formula & system & method & remark & result \\
\hline
Σ5 (210)[001] symmetric tilt CSL boundary in L1₂ Al3Sc with Al substituted by Cu & preferred segregation site, areal solute density 1/1.12 nm⁻² & r²SCAN & - & shortest Cu-Al distance from the solute 2.45 Å; shortest Cu-Sc distance from the solute 3.07 Å; Voronoi volume of the Cu solute 17.2 Å³ \\
Cu substituting for Sc at the coincidence interface of Al3Sc(111) with two sheets of graphene & most stable site, one solute atom per 0.87 nm², matched at 3:16 surface cells, rotated by 30°, graphene strained by 1.8% and 1.8% & r²SCAN+rVV10 & an idealized interface, with no sites tried inside the graphene & shortest Cu-Al distance from the solute 2.56 Å; Bader charge of the Cu solute -0.95 e; Voronoi volume of the Cu solute 19.6 Å³ \\
Cu segregated at the Σ9 (221)[1-10] symmetric tilt grain boundary in fcc Al & preferred segregation site, areal solute density 1/0.96 nm⁻² & r²SCAN & - & shortest Cu-Al distance from the solute 2.37 Å; Voronoi volume of the Cu solute 13.2 Å³ \\
Cu_Ir at the Σ3 (111)[1-10] STGB in CsCl-type IrAl & preferred segregation site, areal solute density 1/0.62 nm⁻² & r²SCAN & - & shortest Cu-Al distance from the solute 2.44 Å; shortest Cu-Ir distance from the solute 2.54 Å; Bader charge of the Cu solute -0.76 e; Voronoi volume of the Cu solute 14.1 Å³ \\